First-principles data

crystal & space group & system & functional & result \\
\hline
α-BiB$_3$O$_6$ & C2 & (100) biaxial strain, ε = +0.75% & DFT (PBE) & hole eff. mass (directional harmonic avg.) 1.623 m_0; strain energy E$_s$ 0.223 meV per atom; ⟨σ$_∥$⟩ (tension positive) 0.409 GPa \\
orthorhombic MnCoPdNi & Pmm2 & (010) biaxial strain, ε = +1% & DFT-LDA & N(E) within ~0.2 eV of E$_F$ 1.150 states/eV per atom; Fermi velocity averaged over the Fermi surface 2.066 10⁵ m/s; spin polarization P close to the Fermi level -22.96 %; largest local magnetic moment (spin contribution) 3.060 μB \\